Calculated properties

SiC (silicon carbide) (space group F4̄3m), under negative hydrostatic pressure; RPBE; mean stress σ_m in hydrostatic tension at 12% mean normal strain: 34.3 GPa; mean stress σ_m in hydrostatic tension at 14% mean normal strain: 35.2 GPa; mean stress σ_m in hydrostatic tension at 16% mean normal strain: 35.3 GPa; mean stress σ_m in hydrostatic tension at 18% mean normal strain: 34.8 GPa; mean stress σ_m in hydrostatic tension at 20% mean normal strain: 33.9 GPa